DFT results

SrIn7 [No. 225] by r²SCAN -> nearest neighbours (In–In) 3.38 Å, nearest neighbours (Sr–In) 3.38 Å
C13H9BrN2O2 [No. 4] by r2SCAN+rVV10 -> mean Bader basin volume (C) 9.8 Å³, mean Bader basin volume (H) 5.4 Å³, mean Bader basin volume (O) 17.6 Å³, mean Bader basin volume (N) 13.8 Å³, mean Bader basin volume (Br) 33.5 Å³
Sr2InPuO6 [No. 14] by r2SCAN+U -> energy of formation -2.91 eV per atom
Ba2Pd6SbTe [C2/m] by r²SCAN -> mean interband ε2 from 800 to 2500 nm 16
WTe3SeBr [P-1] by r2SCAN+rVV10 -> quadrupole coupling size (Br) 203 MHz, highest NQR line (Br) 104 MHz
Ca3Rh2Ge4 [No. 12] by r²SCAN -> states at the Fermi level 0.51 per eV per atom
LaMg2GaSi [No. 107] by r²SCAN -> interband ε2 (0.5 eV) 69, interband ε2 (0.75 eV) 37, interband ε2 (1 eV) 21, interband ε2 (1.25 eV) 23, interband ε2 (1.5 eV) 19, interband ε2 (2 eV) 19
C20H10F6 [C2/c] by r2SCAN+rVV10 -> electrons per atom (filled shells, C 2p) 2.6, band centre from the valence band top (filled shells, C 2p) -5.38 eV, electrons per atom (filled shells, H 1s) 0.7, band centre from the valence band top (filled shells, H 1s) -6.18 eV, electrons per atom (filled shells, F 2p) 5.0, band centre from the valence band top (filled shells, F 2p) -7.12 eV
Sc4SbS2 [No. 63] by r²SCAN -> unscreened plasma energy of free electrons 2.12 eV, least unscreened plasma energy over polarisations 1.79 eV, lowest plasmon 17.24 eV, sunlight absorbed by an opaque piece 50 %, daylight through a 10 nm film 40 %, width of hyperbolic range 0.00 eV
FePtSb4 [No. 10] by r²SCAN -> volume 22.3 Å³ per atom
HfRhIn [No. 63] by r²SCAN -> permittivity at 633 nm (ε1) -0.26, permittivity at 633 nm (ε2) 21
MnHfF6 [No. 12] by r2SCAN+U+rVV10 -> energy of formation -3.58 eV per atom